Computed values

- 3C-silicon carbide (No. 216), Zr_Si center, neutral: HSE06 hybrid DFT (remark: from a small supercell, whose images affect the defect strongly) d_Zr–C (4 nearest C) 2.09 Å, harmonic zirconium–carbon stretch constant for the 4 closest carbon atoms 14.5 eV/Å²